Calculated properties

With r²SCAN, we obtain for tetragonal Hf₂GeSiO₈ (I4̄) an enthalpy of formation of -3.18 eV per atom.
Calculations on Zn2SeS (P-4m2) with GGA-PBE yield an enthalpy of formation of -0.75 eV per atom.
With RPBE, we obtain for trigonal WNbTi₂Zr₂N₆ (P3m1) (1/1 superlattice) (remark: doubtful: it includes the strain energy of another functional's geometry) an enthalpy of formation of -1.28 eV per atom.
With LDA, we obtain for orthorhombic NiPdCoFe (Pmmm) (remark: doubtful: it includes the strain energy of another functional's geometry) an enthalpy of formation of 0.02 eV per atom.
Calculations on tetragonal Sn₂Co₄VTi (P4/mmm) (1/1 superlattice) with GGA-PBEsol (remark: doubtful) yield an enthalpy of formation of -0.27 eV per atom.
With SevenNet-l3i5 (machine-learned potential), we obtain for tetragonal TaO₂F (P4/mmm) an enthalpy of formation of -2.91 eV per atom.
With PET-MAD-S 1.6 (machine-learned potential), we obtain for tetragonal SnZnSbAs (P4̄) (2/2 superlattice) an enthalpy of formation of -0.17 eV per atom.
Calculations on trigonal FeCrCN (P3m1) (2/2 superlattice) with BLYP (remark: doubtful: it includes the strain energy of another functional's geometry) yield an enthalpy of formation of -0.09 eV per atom.